DFT results

We ran HSE06-D3(BJ)//r²SCAN+rVV10 on the reaction Hf* + 4 F* + NH3(g) → Hf vacancy + HfF4(NH3)(g) at a top Hf atom (originally bonded to 6 F) on amorphous HfOF2 (1.39 nm² slab cell) (remark: not checked against measurements; one site of one small amorphous model) and found that its overall reaction energy per atom removed is 1.49 eV. We ran HSE06 ΔSCF on a Ga atom (bonded to 3 N at 1.95 to 1.97 Å and 1 O at 1.96 Å; 5.3 Å from the defect's centre; 0.8 Å into the GaN from the interface at the Ga face (0001) of GaN) at a Ga vacancy (charge 0; spin moment 3 μB; 6.1 Å into the GaN from the interface at the Ga face (0001) of GaN) in a stack of Al2O3 film on the GaN(0001) substrate (remark: atoms' shifts narrowly missed their lab check; one small model of the interface; the glass has partly ordered; the mean of any spin-split line) and found that its core-level Ga 2p binding-energy shift (relative to the mean line inside the GaN without the defect) is 0.41 eV. When the reaction Al(N(CH3)2)3* → Al(N(CH3)2)2* + N(CH3)2* on Al-terminated θ-CuAl2(001) precovered with 2.2 dmap per nm² (1.83 nm² cell, dmap: 1-dimethylamino-2-propoxide) is calculated with r²SCAN+rVV10//rev-vdW-DF2 (remark: the same calculation in rev-vdW-DF2 missed its lab check on clean surfaces' barriers; the layer rearranges into a higher form than its reference, and a lower one may exist; the surface itself rearranges), the activation barrier from the adsorbed reactant is 1.59 eV. When the decomposition of CH3CH* into CH2CH* and H* over Si/Ti-terminated TiSi2(131) in the C54 phase (lattice constants ordered a < b < c) is calculated with rev-vdW-DF2, the C-H distance in the transition state (breaking bond) is 1.79 Å, the magnitude of the transition state's imaginary frequency (rigid slab) is 840 cm-1, the net Bader charge on the adsorbate in the transition state is -1.40 e and the zero-point correction to the forward barrier is -0.14 eV. We ran DFT-HSE06 on Hf on Y's site next to Hf on Y's site in cubic Y2O3 (Ia-3) (charge -1, spin 1/2, on the Y site with 6 O at a mean 2.28 Å and the Y site with 6 O at a mean 2.28 Å, about C1 symmetry, nucleus: Hf with 5 O at 2.07 to 2.26 Å, part of the defect, 3.88 Å from the atom with the most spin) (remark: hardly checked against measurements for such a metal; the isotropic part lacks core polarization) and found that its isotropic ¹⁷⁷Hf hyperfine coupling a is -0.81 MHz and its axial ¹⁷⁷Hf hyperfine coupling b (A∥ = a + 2b) is 0.32 MHz. We ran PBEsol on r²SCAN+rVV10 geometries on a vacuum-separated ZrO2 (001) slab containing 6 cation planes and constructed from the non-centrosymmetric orthorhombic structure (space group Pca2_1) (polar axis ∥ c, per 1×2 cell of 53 Å²: 2 OH⁻ on the positive face, 2 H⁺ on the negative face, 1 Zn-for-Zr substitutions, 1 O vacancy, with Zn in the surface cation layer at the positive end of the polarization) (remark: not checked against measurements; the doped film is only metastable) and found that its solution energy (taking up wurtzite ZnO and giving off monoclinic ZrO2) is 0.422 eV per Zn. We ran r²SCAN ΔSCF on r²SCAN+rVV10 geometries on a C atom (in C6H18N3Sn; bonded to 3 H and N; one of 6 alike) of the adsorbed product of the step O-H* + Sn(NMe2)4 → O-Sn(NMe2)3* + HNMe2 on hydroxyl-covered m-HfO2(-111) with terminal OH at 2.3/nm², bridging OH at 2.3/nm² and H2O at 2.3/nm² (0.76 nm⁻² coverage) (remark: not checked against measurements; the product may have lower forms) and found that its core-level C 1s binding-energy shift (relative to C bonded to 3 H and N in gaseous Sn(NMe2)4) is -1.11 eV, its initial-state part of the C 1s shift (relative to C bonded to 3 H and N in gaseous Sn(NMe2)4) is 0.08 eV and its final-state (screening) part of the C 1s shift (relative to C bonded to 3 H and N in gaseous Sn(NMe2)4) is -1.19 eV. We ran vdW-DF2 on NH(CH3)2 adsorbed on clean Ag(111) (intact molecule, surface coverage 0.87 nm^-2) (remark: the same calculation in r2SCAN+rVV10 missed its lab check) and found that its adsorption energy (negative if bound) is -0.58 eV. When Zr on Si's site next to interstitial Cu in alpha-quartz SiO2 (P3221) (charge 0, spin 1/2, about C1 symmetry, nucleus: O with 1 Si at 1.59 Å and 1 Zr at 1.99 Å, 2.69 Å from the atom with the most spin) is calculated with PBEsol on HSE06 geometries (remark: this charge is never the stable one), the isotropic ¹⁷O hyperfine coupling a is -24.7 MHz, the axial ¹⁷O hyperfine coupling b (A∥ = a + 2b) is -12.6 MHz, the quadrupole coupling eQVzz/h of ¹⁷O is -2.40 MHz and the net spin on the atom (in its Voronoi cell) is 0.095 electrons. When a surface O atom (bonded to H and Ge, and to Hf of the adsorbate; level with the adsorbate-free surface's top heavy atom; one of 2 alike) beside intact adsorbed HfCl4 on Ge(100)-(2×1), with one OH and one H on each dimer, and every OH on the same side of the row (coverage 0.78 per nm²) is calculated with r²SCAN on r²SCAN+rVV10 geometries (remark: at best metastable, as a reacted form is lower), the Bader charge of O (ground state) is -1.29 e, the Bader charge of O (with the core hole, counting its charge) is -0.82 e and the range of the initial-state O 1s shifts over the like atoms (highest less lowest) is 0.11 eV. When the reaction H2* + Cl* → HCl* + H* on Ni-terminated δ-Ni2Si(100) (axes b < a < c) precovered with 5.7 Cl per nm² (1.05 nm² cell) is calculated with r²SCAN+rVV10//rev-vdW-DF2 (remark: not checked against measurements; an adsorbed state may be short-lived), the reaction energy (each species adsorbed separately) is 0.56 eV. We ran DFT-HSE06 on K migration by the interstitial mechanism in zinc-blende InP (F-43m) (path: the lowest for long-range travel, charge +1) (remark: the same calculation in r2SCAN missed its lab check) and found that its lowest principal value of the saddle's elastic dipole less the ground state's orientation average (positive if it expands the crystal) is -6.6 eV, its middle principal value of the saddle's elastic dipole less the ground state's orientation average (positive if it expands the crystal) is 7.5 eV and its highest principal value of the saddle's elastic dipole less the ground state's orientation average (positive if it expands the crystal) is 7.5 eV. We ran LAK on r²SCAN geometries on a Zn atom (bonded to 4 O; 3.75 Å from the defect) at an O vacancy (charge 0; the missing O was bonded to 2 Ga and 2 Zn; nearest metals Ga at 1.5 Å, Zn at 1.6 Å, Zn at 2.3 Å, Ga at 2.7 Å and Ga at 3.5 Å) in amorphous In-Ga-Zn oxide (In:Ga:Zn = 1:3:6) (remark: such values missed their lab check; a learned potential made the glass; the sign means little, as η is near 1) and found that its quadrupole coupling C_Q of ⁶⁷Zn is 20.6 MHz. When a bilayer of GaSe-type GaInTe2 (Te-Ga-In-Te from the bottom) in AbbA CbbC stacking (sites lettered from the bottom, anions in capitals) is calculated with r²SCAN+rVV10 (remark: not checked against measurements), the energy relative to AbbA BaaB stacking is 1.18 meV per unit cell, the electrostatic potential step (vacuum above minus below) is -253.7 mV and the electron transfer from the lower layer to the upper is 0.23 ×10¹² cm⁻². When the aqueous cleavage of the Si-F bond of Si(OH)3-F by acid hydrolysis with H3O⁺ (1 further explicit water, etchant at 1 mol/L, associative path) is calculated with LC-ωPBE-D3(BJ)/SMD//B3LYP-D4 (remark: this method missed its lab check; with so few waters the barrier may be far off), the Gibbs energy barrier at 25 °C (largest rise from the reactants or any minimum reached first) is 114.3 kJ/mol and the log10 of the Eyring rate per bond in s⁻¹ (25 °C, 1 mol/L of etchant) is -7.2. We ran rev-vdW-DF2//r²SCAN+rVV10 on the reaction O-WCl4* + H2O → O-WCl3(OH)* + HCl (co-reactant's ligand exchange; following O-H* + WCl5 → O-WCl4* + HCl; the grafted W is bonded to one O and one OH of the surface) on OH-covered a-InGaZnO4 with 6.9 OH nm⁻² (in-plane supercell area 1.16 nm²) (remark: r2SCAN+rVV10 missed its lab check on barriers; a higher saddle may lie on the way; a lower path may exist; one patch of a glass that a learned potential made; the barrier may be largely the molecule's release from another site; the reference surface relaxed to a lower form; the starting fragment isn't quite the equation's) and found that its activation barrier (from the adsorbed state) is 1.27 eV, its transition-state energy (relative to the separated reactants) is 0.31 eV and its reverse barrier (from an intermediate) is 0.13 eV.